Calculated properties

non-crystalline SiO$_{2}$ with 4.1 surface OH groups per square nanometer, reaction O-H* + SiH2I2 → O-SiH2I* + HI, A = 1.45 nm², P = 10 Pa by transition-state theory on optB88-vdW//r2SCAN+rVV10 (remark: r2SCAN+rVV10 missed its lab check on sticking probabilities; one patch of a glass that a learned potential made; the slab has a lower form) -> log10 of the net rate per site in s⁻¹ at 150 °C, ignoring competing reactions -3.4, log10 of the net rate per site in s⁻¹ at 250 °C, ignoring competing reactions -3.0, log10 of the net rate per site in s⁻¹ at 350 °C, ignoring competing reactions -2.7, log10 of the net rate per site in s⁻¹ at 450 °C, ignoring competing reactions -2.4